Computed values

When Zn_Al at the (112̄0) prismatic stacking fault in AlN (aluminum nitride) [P6₃mc] (shift vector 1/2[11̄01], supercell charge -1) is calculated with HSE06 on r2SCAN geometries (remark: not checked against measurements), the E_seg at the site nearest the fault plane, negative for binding is -0.255 eV. We ran PBEsol on r2SCAN geometries on substitutional Hf on the Sc site at a superlattice intrinsic stacking fault on the (111) plane in Al₃Sc (scandium trialuminide) [Pm3̄m] (1/3[1̄1̄2] translation across the fault plane) (remark: not checked against measurements) and found that its E_seg at the site nearest the fault plane, negative for binding is 0.078 eV and its ΔE_seg (most favorable site near the fault, negative = segregation favored) is 0.013 eV. When Ru on Al's site at the antiphase boundary on (110) in RuAl [Pm-3m] (with a shift of 1/2[1-11], after sliding sideways from the ideal structure) is calculated with r²SCAN (remark: not checked against measurements), the E_seg at the site nearest the fault plane, negative for binding is -0.270 eV. When Os replacing Ag at the coherent twin interface with (111) twin plane in Ag (silver) [Fm3̄m] is calculated with RPBE on r2SCAN geometries (remark: not checked against measurements; this method finds another magnetic state), the E_seg at the site nearest the fault plane, negative for binding is 0.032 eV and the ΔE_seg (most favorable site near the fault, negative = segregation favored) is 0.022 eV. We ran PBEsol on r2SCAN geometries on substitutional As solute on the O site at the (0001) deformation fault (I2) in ZnO (zinc oxide) [P6₃mc] (charge state -1) (remark: not checked against measurements) and found that its dopant segregation energy at the site closest to the fault plane, taken from the side of the polar fault with the lower dopant energy, negative values meaning segregation is favored is -0.048 eV. We ran PBEsol on r2SCAN geometries on germanium occupying the carbon site at a single Shockley fault with (4,2) stacking on the (0001) plane of SiC (silicon carbide) [P6₃mc] (polytype 6H, Zhdanov numbers along the outward normal of the Si face, net charge 0) (remark: not checked against measurements) and found that its E_seg at the site nearest the fault plane, negative for binding is 0.009 eV and its ΔE_seg (most favorable site near the fault, negative = segregation favored) is 0.006 eV. When He_i at a (110) anti-phase boundary (APB) in InP (indium phosphide) [F4̄3m] (after a lateral shift from the ideal structure, charge state 0) is calculated with r²SCAN (remark: not checked against measurements), the segregation energy for the most stable site in the planar fault, with negative values meaning binding is 0.009 eV and the ΔE_seg (most favorable site near the fault, negative = segregation favored) is -0.043 eV. We ran PBEsol on rescaled r2SCAN geometries (VASP) on Sc_Ga at the ISF on the (111) plane in GaAs (gallium arsenide) [F4̄3m] (charge state 0) (remark: not checked against measurements) and found that its E_seg at the site nearest the fault plane, negative for binding is -0.123 eV.